{"formula": "AgGaSnO₄", "sg": "I4̄", "xc": "PBEsol", "elastic stiffness coefficient c33 [GPa]": 64.38, "elastic stiffness coefficient c44 [GPa]": 20.23, "Poisson's ratio (Voigt–Reuss–Hill average)": 0.389, "longitudinal wave velocity of the polycrystalline aggregate [km s⁻¹]": 3.761, "shear sound speed (polycrystalline) [km s⁻¹]": 1.604, "Debye temperature from elastic wave velocities [K]": 213.7}